When the (100) surface of BaCdAsF (P4/nmm) (13.1 Å film) is calculated with WC (remark: doubtful: it includes the strain energy of another functional's geometry), the surface energy per unit area is 0.8 J m⁻².
We ran r2SCAN+SOC on a neutral Y vacancy (12-fold site) in Y2Pt5Si2 (P4/mmm, tetragonal) (supercell size: 36 atoms, reference: pure elements) (remark: doubtful: it includes the strain energy of another functional's geometry) and found that its energy of formation is 4.9 eV.
We ran rev-vdW-DF2 on CrSb3S8 (R-3m, rhombohedral) and found that its D(E) averaged from about 0.4 eV below to about 0.4 eV above EF is 0.303 states/eV per atom, its spin polarisation of the electronic states near the Fermi level is -9.23 % and its largest local magnetic moment (spin contribution) is 2.274 μB.
We ran r2SCAN on the Ti3MoC3(001) surface (Cmcm, orthorhombic) (6.4 Å thin film) and found that its surface energy per unit area is 1.9 J m⁻².
When a neutral Pt vacancy (next to 4 Ag and 8 Pt) in ZrPt6Ag (P4/mmm, tetragonal) (supercell size: 32 atoms, reference: pure elements) is calculated with r2SCAN, the energy of formation is 1.4 eV.
We ran PBEsol on ordered ScAs0.375P0.125Sb0.5 (I4/mmm, tetragonal) and found that its volume per atom is 22 Å3/atom.
When the GdHg(110) surface (Pm-3m, cubic) (10.4 Å thin film) is calculated with r2SCAN, the D(E) averaged from about 0.2 eV below to about 0.2 eV above EF is 0.893 states/eV per atom, the spin polarisation of the electronic states near the Fermi level is 15.90 % and the largest local magnetic moment (spin contribution) is 7.500 μB.
We ran MACE-MPA-0 (machine-learned potential) on a neutral Se vacancy (site 9 of 9) in ordered PtS0.2Se1.8 (P3m1, trigonal) (supercell size: 60 atoms, reference: pure elements) (remark: doubtful: it includes the strain energy of another functional's geometry) and found that its energy of formation is 1.5 eV.
When Cs2K3CuBi2 (R3m, rhombohedral) is calculated with PET-OMat-S (machine-learned potential), the bulk modulus K is 12 GPa.
We ran BEEF-vdW on a neutral Ge vacancy in Co2GaGe (Fm-3m, cubic) (32 atoms/cell) and found that its D(E) averaged from about 0.4 eV below to about 0.4 eV above EF is 0.579 states/eV per atom, its spin polarisation of the electronic states near the Fermi level is 22.79 % and its largest local magnetic moment (spin contribution) is 0.516 μB.
We ran r2SCAN+SOC on a neutral Ca vacancy in CaLa2Pd2 (P4/mbm) (30-atom cell, from the pure elements) (remark: doubtful: it includes the strain energy of another functional's geometry) and found that its energy of formation is 1.1 eV.
We ran CAM-B3LYP on a S-on-Br substitution (4-fold site) in ordered Cs0.4Li0.6Br (C2/m, monoclinic) (1 out of 15) (remark: doubtful) and found that its calculated width of the largest electronic gap close to EF is 5.535 eV.
We ran LDA on the (001) surface of InGa2AlSe6 (C2/c) (13.0 Å film) and found that its EA is 5.1 eV.
When SnGe4C (I-4m2, tetragonal) is calculated with PET-OMAD-S (machine-learned potential) (remark: without LO-TO splitting), the ω_max(Γ) is 489 1/cm.
When CsAgRuCl6 (P312, trigonal) is calculated with HSE06, the net magnetization is 0.2 μ_B/atom.
When the ordered Zr0.25Ti0.75N(100) surface (I4/mmm, tetragonal) (8.6 Å thin film) is calculated with r2SCAN+rVV10, the electron work function is 2.4 eV.
When a Se-on-Cu substitution (site 1 of 2) in luzonite Cu3AsS4 (1 out of 12) is calculated with HSE06 (remark: doubtful: a missing or small moment may come from starting with too little spin, or none), the energy of substitution is 3.1 eV.
When a neutral Ga-on-Zr antisite (next to 3 Bi, 2 Ga and 10 Zr) in Zr10Ga3Bi3 (P-62m) (32-atom cell, from the pure elements) is calculated with LDA (remark: doubtful: it includes the strain energy of another functional's geometry), the energy of formation is 0.3 eV.
When a Ti-on-Ta substitution in TaW7 (P-4m2, tetragonal) (1 out of 4) is calculated with HISS, the D(E) averaged from about 0.4 eV below to about 0.4 eV above EF is 0.437 states/eV per atom.
We ran PBEsol on a neutral As vacancy (site 4 of 4) in In5Ga3P3As5 (Pmm2) (32-atom cell, from the pure elements) (remark: doubtful) and found that its energy of formation is 2.4 eV.
When a Mn-on-Fe substitution in Fe2PtPdSi2 (P4mm, tetragonal) (1 out of 8) is calculated with r2SCAN, the D(E) averaged from about 0.4 eV below to about 0.4 eV above EF is 0.520 states/eV per atom, the spin polarisation of the electronic states near the Fermi level is -63.97 %, the total spin magnetic moment of the cell is 16.62 μB and the largest local magnetic moment (spin contribution) is 2.882 μB.
We ran PBEsol on a neutral Cl interstitial in Li6PO5Cl (F-43m) (52-atom cell) and found that its total spin magnetic moment of the cell is 1 μB and its largest local magnetic moment (spin contribution) is 0.376 μB.
When a Cu-on-Nb substitution in cubic Laves phase NbCr2 (1 out of 8) is calculated with HSE06, the energy of substitution is 1.1 eV.
We ran r2SCAN+rVV10 on Ni substituting for Co in Fe2Co (I4/mmm) (1 in 9) and found that its D(E) averaged from about 0.4 eV below to about 0.4 eV above EF is 0.459 states/eV per atom, its spin polarisation of the electronic states near the Fermi level is -43.13 %, its total spin magnetic moment of the cell is 66.81 μB and its largest local magnetic moment (spin contribution) is 2.974 μB.
We ran MACE-MPA-0 (machine-learned potential) on a Sn-on-Al substitution in Hf2PdAl3 (P63/mmc, hexagonal) (1 out of 18) and found that its energy of substitution is 0.8 eV.
When the (110) surface of Rb2Co2NiS4 (Fmmm) (4.9 Å film) is calculated with HSE12s, the largest local magnetic moment (spin contribution) is 2.250 μB.
We ran r2SCAN on the SrNiCu2(11-20) surface (R3m, rhombohedral) (6.2 Å thin film) and found that its electron work function is 3.5 eV.
We ran PET-OMAD-S (machine-learned potential) on Mg3Zr4 (P63/m, hexagonal) and found that its enthalpy of formation is 0.0 eV atom⁻¹.
We ran r2SCAN+SOC on an Ag-on-Au substitution (16-fold site) in Au6Cu7 (R-3m, rhombohedral) (1 out of 24) and found that its D(E) averaged from about 0.4 eV below to about 0.4 eV above EF is 0.302 states/eV per atom.
We ran r2SCAN on Co10Ni5Pt (Immm, orthorhombic) and found that its D(E) averaged from about 0.4 eV below to about 0.4 eV above EF is 0.888 states/eV per atom, its spin polarisation of the electronic states near the Fermi level is -69.77 %, its largest local magnetic moment (spin contribution) is 1.969 μB and its ΔE_mix vs. Cmmm Co5Pt3 and Cmmm Co5Ni3 is 0.785 meV per atom.
We ran PBEsol+D3 on zinc aluminum telluride (P-42m, tetragonal) and found that its calculated width of the largest electronic gap close to EF is 1.501 eV and its calculated E_gap (HOMO-LUMO) is 1.501 eV.
We ran HSE06 on ordered Ge2Sn1.5Si1.5C3 (Cm, monoclinic) and found that its calculated band-gap energy is 0.0 eV.